Calculated properties

formula; case; method; remark; result
OH-containing amorphous SiO2 (OH/Si molar ratio 1/6, cell composition Si36O75H6); reaction Si-OH + H2O → Si-OH + H2O of one molecule with one Si-OH bond, at one 1.62 Å bond picked for a low product, with the attacked Si bonded to 4 O, and the leaving O to 1 H and 1 Si at an angle of 116° to the bond, with the molecule beside it, before it reacts; r2SCAN+rVV10; the glass is a bond-switching model; "distance of the departing oxygen atom from the attacked silicon atom 1.67 angstrom; distance of the molecule's oxygen atom from the attacked silicon atom 1.95 angstrom; O(molecule)–H(transferred) distance 0.98 angstrom; distance between the leaving O and the transferred H 2.60 angstrom"
gas-phase reaction ZnCl2 + H2O → ZnCl(OH) + HCl; -; r2SCAN-D4//PBE0-D3(BJ); not checked against measurements; reaction enthalpy at 298 K 83.6 kJ/mol